Calculated properties

Calculations on Y on Ca's site in CaF2 (Fm-3m) (net spin 1 μB at charge 0 and 0 μB at charge -1, in a metastable form at charge -1) with HSE (remark: one charge is never the lowest (negative U); one charge would lose its carrier to a band; such values missed their lab check) yield an E_rel (q = 0, from the q = -1 geometry) of 1.48 eV, a S (q = 0, from the q = -1 geometry) of 36, an effective vibrational energy ħΩ of the charge 0 state along the 0/-1 configuration coordinate of 34 meV, an effective vibrational energy ħΩ of the charge -1 state along the 0/-1 configuration coordinate of 35 meV and a full width at half maximum of the emission band at 0 K for hole capture at charge -1 of 0.63 eV. With G0W0@ωB97X-D3(BJ)//ωB97X-D3(BJ), we obtain for gaseous Fe(CO)4(NH3) (name: amminetetracarbonyliron) (remark: not checked against measurements) an electron binding energy of occupied level 13, numbered downward from the highest with degenerate levels taken together of 29.5 eV and an electron binding energy of occupied level 14, numbered downward from the highest with degenerate levels taken together of 34.2 eV.